## Co4Ge (I4/m)
PBEsol results
magnetization M: 0.91 μB/atom